First-principles data

At the HISS level, the (11-20) surface of HgZn3S3Se (R3m) (3.9 Å film) shows a CBM depth below vacuum of 3.30 eV.

According to PET-OMat-S (machine-learned potential), a neutral interstitial hydrogen atom (H_i) in Ca2PdIn (P4/mmm) (32-site supercell, all Δμ = 0 relative to the elemental phases) (remark: doubtful: it relaxed to a cell whose proportions differ from the given one's by over 8%) has a formation enthalpy of -0.42 eV.

According to PET-OMat-S (machine-learned potential), V6CrOs4Ru (Imm2) has a cell volume per atom of 13.5 A^3/atom.

According to DFT-r2SCAN, Ge substituting for P (next to 4 Ga) in InGa2P2Sb (Imm2) (1 in 10) has a substitution energy E_sub of 0.92 eV.